DFT results

r2SCAN predicts that kyawthuite (BiSbO4) has an effective static dielectric constant seen by a point charge of 19.5.
the study of a defect in HSE06 (with r2SCAN+rVV10's lattice and size correction) gives a Te monovacancy (VTe) in 2H-MoTe2 a defect acceptor ionization energy E_A − E_V calculated with HSE06 of 0.63 eV and a depth of the deepest anion vacancy level from the nearest band edge (HSE06) of 0.57 eV.